DFT results

According to r²SCAN, Ga₄Cr₂Lu (space group #139) has a formation energy of -0.31 eV per atom.

At the r2SCAN+rVV10 level, Sc₂Co₂Se₅ (space group #139) shows a formation energy of -0.90 eV per atom.

According to r²SCAN, HfYGe₂N₅ (space group #11) has a formation energy of -0.92 eV per atom.

At the r²SCAN level, AuGeNbO₅ (space group #14) shows a formation energy of -1.90 eV per atom.

According to r²SCAN, CaCuNiTe3 (space group P21/m) has a formation energy of -0.68 eV per atom.

According to r²SCAN, WSr₃P₄ (space group #61) has a formation energy of -1.01 eV per atom.

At the r2SCAN+rVV10 level, RuTi₂O₇ (space group #8) shows a formation energy of -2.37 eV per atom.

According to r²SCAN, ordered Na₀.₅Li₀.₅O (space group #67) has a formation energy of -1.27 eV per atom.

At the r²SCAN level, PdBa₂TeO₆ (space group #87) shows a formation energy of -1.93 eV per atom.

At the r²SCAN level, Nb₂MgN₄ (space group #227) shows a formation energy of -1.10 eV per atom.

At the r2SCAN+rVV10 level, Ga₂Fe₂Te₅ (space group #63) shows a formation energy of -0.19 eV per atom.

At the r2SCAN+rVV10 level, beta-Cd₃TeO₆ shows a formation energy of -1.32 eV per atom.

According to r2SCAN+rVV10, AuCu₄PO₄ (space group #82) has a formation energy of -0.87 eV per atom.

According to r²SCAN, CuHfVO5 (space group Pnma) has a formation energy of -2.56 eV per atom.

At the r²SCAN level, CaAg4O3 (space group P63/mmc) shows a formation energy of -0.82 eV per atom.

According to GGA-PBEsol, ZnNi₇ (space group #225) has a formation energy of -0.07 eV per atom.